compound	symmetry	system	theory	remark	result
the gas-phase dissociative electron attachment e⁻ + WCl5(NHtBu) → WCl4(NHtBu) + Cl⁻	-	-	r²SCAN-D4//ωB97X-D3(BJ)	not checked against measurements	thermochemical threshold energy at 0 K -1.31 eV
Hf	P63/mmc	Ge migration by the vacancy mechanism, on Hf's site, paired with a vacancy of Hf	r2SCAN	-	magnetic moment of Ge (in the lowest state) 0 μB; relaxation volume (in the lowest state) -17.8 Å³; shortest Ge-Hf distance (in the lowest state) 3.01 Å
rutile SnO2, clean (110) surface	-	ordered monolayer of the phosphonic acid C11H23O3P (R-PO(OH)2 → RPO3H* + H*, R = undec-10-enyl, H* on a surface anion)	optB88-vdW on rev-vdW-DF2 geometries	not checked against measurements; sensitive to the slab's thickness; a small difference, which magnifies errors; at one density or more, not every molecule is bonded to the surface; at one density or more, protons moved, so the layer isn't quite the equation's product; at one density or more, a proton has passed between the heads, so the equation gives their average form	reaction energy per added molecule (on going from 3.11 to 4.66 per nm², negative if favourable) -2.4 eV
trigonal Te	P3121	interstitial Ag	HSE06 + a hydrogenic model with r²SCAN's band mass	an unsure finite-size correction; a lower state may be missing; spin-orbit coupling matters here, and is left out; less sure for a partly filled d or f shell; this method missed its lab check	transition level above valence band (+1/0) 0.61 eV; transition level below conduction band (+1/0) 0.00 eV